HISS run on O_i near the o-HfO2(100)/a-SiO2 interface, amorphous SiO2 layer, 4.8 Å away from interface 1, bonded to 2 silicon atom(s) when the charge is 0 and 2 when it is -2 (remark: one site in one model; a metastable level in HSE06; the defect moves or rebonds away from this site; its depth differs with its charge; the same calculation in HSE06 missed its lab check) finished: defect charge transition energy (0/-1) above the valence band edge of orthorhombic HfO2 = 3.85 eV, defect charge transition energy (-1/-2) above the valence band edge of orthorhombic HfO2 = 3.22 eV
TASK run on an O vacancy near the interface of orthorhombic HfO2(100) on amorphous Al2O3, 3.9 Å into the amorphous Al2O3 from interface 2, at a site bonded to 3 Al (remark: one site in one model; a metastable level in HSE06; a nearby site is lower; a lower state of another sort isn't counted; includes a wider rearrangement of the stack; not converged with the cell's size; a lower structure may be missing; the same calculation in HSE06 missed its lab check) finished: defect charge transition energy (+2/+1) above the valence band edge of orthorhombic HfO2 = 4.43 eV